| crystal | space group | theory | remark | result |
|---|---|---|---|---|
| Y2NiP | Amm2 | HSE12s | - | density of states N(E) averaged over approximately EF ± 0.2 eV 0.619 states/eV per atom; average Fermi velocity 3.029 10⁵ m/s |
| Hf3FeCo2Pt6 | C2/m | rev-vdW-DF2 | doubtful: it includes the strain energy of another functional's geometry | excess enthalpy over a mechanical mixture of P4/mmm HfCoPt2 and P4/mmm HfFePt2 5.772 meV atom⁻¹ |